Computed values

Cu in Fm-3m, Zn randomly substituted for Cu, 25.0 for every 100 atomic sites of the perfect crystal
functional: PBEsol
d_min(Zn–Zn): 2.54 angstrom
smallest separation between any zinc atom and its nearest copper neighbour: 2.48 angstrom
d_min(Cu–Cu): 2.49 angstrom